Simulation summary

gas-phase dissociative electron attachment e⁻ + TaMeCl3 → TaCl3 + CH3⁻ by ωB97M-V//ωB97X-D3(BJ) (remark: not checked against measurements; a ground state's spin is unsure; spin-contaminated) => 0 K thermochemical threshold energy 2.74 eV
low-density a-InGaZnO4 model with ρ = 4.75 g·cm⁻³, O atom (bonded to 2 In and 1 Ga; 2.75 Å from the defect) at interstitial H (charge -1; as H on metal; nearest metals Ga at 1.7 Å, Zn at 1.7 Å, Zn at 3.4 Å, In at 3.6 Å and Zn at 3.6 Å) by r2SCAN meta-GGA (remark: not checked against measurements; a learned potential made the glass; usually not the lowest form at this charge; without the cell's charged background, about 0.2 eV higher per unit of positive charge; with the core hole its sign may differ) => initial-state oxygen 1s core-electron binding energy minus its mean value in the film without defects -0.81 eV, initial-state ΔBE(O 1s) vs. the same atom without the defect -0.51 eV
W (Pm-3n), interstitial H, another low site, H next to 4 W, 1.75 Å from the nearest ideal W site by RPBE on rescaled r2SCAN geometries (remark: not checked against measurements) => E − E_ref (no ZPE, ref. = most stable site in r2SCAN, with H adjacent to 4 W) 0.08 eV
monoclinic ZrO2(-111) hydroxylated to 4.5 bridged OH groups/nm², surface O atom (bonded to H and 2 Zr; donating an H bond to O; 0.3 Å below the adsorbate-free surface's top heavy atom) beside intact adsorbed HCOOH, surface concentration Γ = 0.75 nm⁻² by r2SCAN on r2SCAN+rVV10 geometries (remark: at best metastable, as a reacted form is lower; a bond of the surface opens) => ground-state Bader charge of O -1.34 e, final-state Bader charge of O, including the core-hole charge -0.83 e
a-Si3N4 surface at coverages of 4.3 nm⁻² for NH2 and 4.3 nm⁻² for NH, etch step (*N)3Si(NH2) + HF(g) → (*N)2SiF(NH2) + *NH (HF breaking the Si-N back bond), Si site, reactant r(Si-N) = 1.72, 1.75, 1.77, 1.77 Å, rupture of the 1.77 Å bond, A_cell = 1.16 nm² by rev-vdW-DF2//r2SCAN+rVV10 (remark: r2SCAN+rVV10 missed its lab check on barriers; a higher saddle may lie on the way; its edge-sharing tetrahedra may be unusually reactive; one patch of a glass that a learned potential made; one site of one small amorphous model; the saddle covers only a later part of the step; the saddle covers only part of the step; the surface is metastable, as it has a lower form) => activation energy of the reverse reaction 1.93 eV
gaseous SiF3(OMe)⁻, doublet, anion of: trifluoro(methoxy)silane by ωB97X-D3(BJ) (remark: the ion is at best metastable) => Hirshfeld charge on Si 0.24 e, min. signed Hirshfeld charge on one F atom -0.32 e, max. Hirshfeld charge on one F atom -0.27 e, Hirshfeld charge of the OMe group -0.37 e, Hirshfeld spin population on the Si atom 0.64, lowest Hirshfeld spin population among the fluorine atoms 0.02
(011) twin boundary in MnP-type NiSi with interstitial fluorine, segregant areal density 3.01 nm^-2 by PBEsol + Landauer transport (remark: the same calculation in r2SCAN missed its lab check on pure metals' clean boundaries; may not be converged) => added area-specific resistance vs. the undoped boundary 1.02 fΩ m², AR 2.80 fΩ m², electron reflection coefficient R (mean) 61.5 %, ballistic Landauer conductance per unit area 0.2194 ×10¹⁵ S/m²
3C-CSi (F-43m), substitutional Na impurity at the Si site by HSE06 hybrid DFT (remark: a further charge may be stable; a charge may not be stable) => lower end of the stable charge-state range -2 e